Lu$_3$AgO$_6$ [P$\bar{1}$] / HSE06 / calculated minimum direct band gap: 2.663 eV
PbTe [P6$_3$/mmc], +1.6% uniaxial strain along [11-20] / GFN1-xTB (tight binding) / E$_{strain}$: 0.977 meV atom⁻¹ / longitudinal stress in uniaxial tension (+) or compression (−): 0.723 GPa
BeMg$_3$Te$_4$ [Cm], -1% uniaxial strain along [010] / HSE06 / calculated electronic band gap: 3.09 eV
Hg$_6$STe$_5$ [C222] / Stillinger-Weber (force field) / Hill-averaged shear modulus G$_H$: 15.39 GPa / aggregate Young's modulus Y (VRH): 41.51 GPa / Poisson's ratio (Hill): 0.348 / longitudinal sound speed in the polycrystalline material: 2.861 km s⁻¹ / shear sound speed (polycrystalline): 1.381 km s⁻¹ / θ$_D$^el: 145.4 K